Task: estimate the DFT-r2SCAN result for neutral Vac_Ta in hexagonal tantalum(III) nitride (space group #194) (36-atom host supercell, N-rich regime).
Answer: formation energy E_f -1.08 eV

Q: What does SevenNet-0 (machine-learned potential) give for a neutral Sn-on-Ge antisite in Si4GeSn3 (space group Cm) (32-atom cell, from the pure elements)?
A: The formation energy E_f is 0.33 eV.